Simulation summary

At the DFT-r2SCAN level, SrPdZn2Sn (Imm2) shows an electrons per atom (filled shells, Pd 4d) of 9.6, a band centre from the Fermi level (filled shells, Pd 4d) of -2.98 eV, an electrons per atom (filled shells, Zn 3d) of 10, a band centre from the Fermi level (filled shells, Zn 3d) of -7.44 eV, an electrons per atom (filled shells, Sn 5s) of 1.7 and a band centre from the Fermi level (filled shells, Sn 5s) of -7.55 eV.
According to DFT-r2SCAN, Ag2Ga13 (R-3m) has an electrons per atom (filled shells, Ag 4d) of 9.8, a band centre from the Fermi level (filled shells, Ag 4d) of -5.29 eV, an electrons per atom (filled shells, Ga 4s) of 1.1, a band centre from the Fermi level (filled shells, Ga 4s) of -6.09 eV, an electrons per atom (filled shells, Ga 4p) of 2.0 and a band centre from the Fermi level (filled shells, Ga 4p) of -3.95 eV.